Simulation summary

crystal & space group & case & functional & remark & result & experiment \\
\hline
Mg14Si5O24 & Pbam & +2% biaxial strain in the (001) plane, other dimensions held & AM05 & - & energy relative to the unstrained cell 8.568 meV/atom; mean in-plane stress, positive in tension 6.569 GPa & - \\
FePt3Cd2 & P4/mmm & on the lattice of FePt3Zn2 & DFT (r2SCAN) & - & mean distance to the nearest neighbour 2.633 Å; mean distance from the Cd site to its 14 nearest neighbours 2.843 Å & - \\
Hg4SSeTe2 & Ama2, no. 40 & - & DFT (r2SCAN) & - & energy relative to the I-42m order -5.098 meV/atom & - \\
Hg3Ni2Zr & P6/mmm, no. 191 & - & hybrid DFT (HSE06) & - & calculated band gap 0.00 eV & - \\
FNiO2 & C2221, no. 20 & - & DFT (PBEsol) & - & density of states within about 0.2 eV of the Fermi level 0.560 states/eV per atom; shear modulus (Hill average) 45.06 GPa; Young's modulus (Hill average) 117.5 GPa; Poisson's ratio (Hill average) 0.304; longitudinal speed of sound in a polycrystal 5.735 km/s; transverse speed of sound in a polycrystal 3.043 km/s & - \\
BiCa2O6Sc & Fm-3m, no. 225 & - & MACE-MPA-0 (machine-learned potential) & - & volume 14.2 Å³/atom & - \\
AsAu2PSr2 & P-6m2, no. 187 & [11-20] axis strained uniaxially by -1.2% & WC & - & calculated band gap 0.00 eV & - \\
C12H10Cl2CdN2O4 & P-1, no. 2 & - & rVV10 & - & volume 11.0 Å³/atom & - \\
In3Al2P3Sb2 & Imm2 & +1% uniaxial strain along [100], other dimensions held & evGW0@r2SCAN & - & calculated band gap 1.15 eV & - \\
Li2SrGeSe4 & I-42m & at 2 GPa & hybrid DFT (HSE06) & - & calculated band gap 2.20 eV & - \\
AlCuS2 & R-3m, no. 166 & fixed ScCuS2 cell & revTPSS & - & hole mass (harmonic mean over directions) 0.949 m_e & unstrained AlCuS2 (I-42d): hole mass 1.1 m_e (single crystal, heavy holes, topmost valence band V1, from exciton translation mass 1.0-1.3, exciton reflectivity analysis) \\
MoS4Sn & - & freestanding sheet, ε_biax = +3.2% in plane & DFT (PBEsol) & doubtful: the gap is so narrow that the bands may be inverted & mean electron mass 0.96 m_e & - \\
MgHgS2 & P3m1 & - & AM05 & - & energy of formation -0.72 eV/atom & - \\
KIrSe2 & R-3m & on the lattice of KIrS2 & GW (G0W0@HSE06) & - & calculated smallest direct gap 2.313 eV & - \\
RbCdCO3H & P-6m2, no. 187 & fixed KCdCO3H cell & vdW-DF-cx & - & calculated smallest direct gap 1.356 eV & - \\
AgLaMgPb2 & I-4m2, no. 119 & - & DFT (LDA) & - & energy of formation -0.32 eV/atom & - \\
BeCdSe3Zn & Imm2, no. 44 & [010] axis strained uniaxially by -2.4% & mBEEF & - & volume 22.5 Å³/atom & - \\
corundum-type Mg4O9Ta2 & P-3c1, no. 165 & under biaxial strain of -1.5% in the (0001) plane & hybrid DFT (HSE06) & - & lattice constant a 5.076 Å; lattice constant c 14.16 Å; density 6.341 g/cm³; mean distance to the nearest neighbour 1.950 Å; shortest distance from Ta to its first shell of neighbours 1.892 Å; longest distance from Ta to its first shell of neighbours 2.106 Å & unstrained Mg4O9Ta2 (Nb2Mn4O9 type, P-3c1): a = 5.17, c = 14.143 Å \\
BiSc5 & Cmmm, no. 65 & - & PET-MAD-S 1.6 (machine-learned potential) & - & volume 24.2 Å³/atom & - \\
La2MoN6W & R3, no. 146 & - & DFT (r2SCAN) & - & onset of strong absorption (10 per μm) 2.029 eV; reflectance at 589 nm 43.91 %; refractive index at 589 nm 4.816; extinction coefficient at 589 nm 0.719; refractive index at 193 nm 2.137; extinction coefficient at 193 nm 1.371 & - \\
C2H12Ga2N2 & P21/c & at 8 GPa & rVV10 & - & lowest optical phonon at the zone centre (negative if imaginary) 48.12 cm⁻¹ & - \\
CrGaB2O6 & R-3 & spins up-up-down & hybrid DFT (HSE06) & - & calculated band gap 5.19 eV & - \\
α-B & - & [11-20] axis strained uniaxially by +0.8% & hybrid DFT (HSE06) & - & calculated band gap 2.10 eV & unstrained B (phase not stated): band gap 1.5 eV (300 K) \\
Sc2TiN3 & Cmmm & - & DFT (PBEsol) & - & density of states within about 0.4 eV of the Fermi level 0.212 states/eV per atom; shear modulus (Hill average) 185.1 GPa; Young's modulus (Hill average) 441.4 GPa; highest zone-centre vibration of the computed cell 600.0 cm⁻¹; Poisson's ratio (Hill average) 0.193; longitudinal speed of sound in a polycrystal 10.09 km/s & - \\